{"compound": "Si₇C", "space_group": "#25", "system": "+2.4% uniaxial strain along [010]", "method": "SCAN", "energy relative to the unstrained cell [meV/atom]": 6.256, "uniaxial stress, positive in tension [GPa]": 4.720}
{"compound": "Zn₄SSe₃", "space_group": "#8", "system": "-1.5% biaxial strain in the (001) plane", "method": "r2SCAN", "energy relative to the unstrained cell [meV/atom]": 3.291, "mean in-plane stress, positive in tension [GPa]": -1.624}
{"compound": "Cd3Hg2SeTe4", "space_group": "R3m", "system": "-0.8% biaxial strain in the (10-10) plane", "method": "PBEsol", "energy relative to the unstrained cell [meV/atom]": 0.800, "mean in-plane stress, positive in tension [GPa]": -0.494}
{"compound": "InGaS2", "space_group": "P21/m", "system": "+2.4% biaxial strain in the (010) plane, other dimensions held", "method": "PBEsol", "energy relative to the unstrained cell [meV/atom]": 3.885, "mean in-plane stress, positive in tension [GPa]": 0.885}